crystal  symmetry  case  method  remark  substitution energy [eV]
LaY2Ni4Zn2  #12  Ti_Y, substituted fraction x = 1/8  MACE-MPA-0 (machine-learned potential)  -  0.90
bixbyite In2O3  -  Rh_In (site 1 of 2), substituted fraction x = 1/16  DFT-PBEsol  -  2.29
cubic Laves phase TiCr2  -  Sb_Cr, substituted fraction x = 1/16  DFT (LDA)  doubtful: it includes the strain energy of another functional's geometry  0.42
Mn2Fe2PtNi11  P2/m  Ru substituting for Fe, 1 in 4  DFT-PBEsol  -  1.09